Simulation summary

α-cristobalite SiO2 (P41212), V substituting for Si, 1 in 8 | GGA-PBEsol | net spin magnetization integrated over the cell 1 μB | largest on-site spin moment 0.761 μB
ordered Ta0.375Nb0.625As0.375P0.625 (P1), Bi substitutional on P (BiP) (next to 6 Nb), 1/10 substitution | SG4 | DOS within ~0.4 eV of E_F 0.253 states/eV per atom
intermetallic Sr2IrIn2 (C2/m) | HSE12s | computed energy band gap 0.00 eV
Ti5NbAl6 (Immm) | rev-vdW-DF2 | DOS within ~0.4 eV of E_F 0.802 states/eV per atom
strontium copper oxide Sr2Cu3O5 (Cmmm), (100) facet, film thickness 3.9 Å | BLYP | electron work function 3.83 eV
RhCoZnGa (F-43m), neutral Ga-on-Rh antisite, 32-atom cell | r2SCAN+rVV10 | DOS within ~0.4 eV of E_F 0.375 states/eV per atom
ordered Ta0.5Nb0.5N (Imm2) | GGA-PBEsol (remark: doubtful) | average high-frequency dielectric constant 22.79 | orientationally averaged refractive index in the long-wavelength limit 4.773
CoNi2Cu3 (Pm) | GGA-PBEsol | atomic volume 10.8 Å³/atom